| formula | space group | theory | incompressibility [GPa] |
|---|---|---|---|
| orthorhombic ordered Ta0.5Nb1.5Au | Amm2 | PET-OMAD-S (machine-learned potential) | 180 |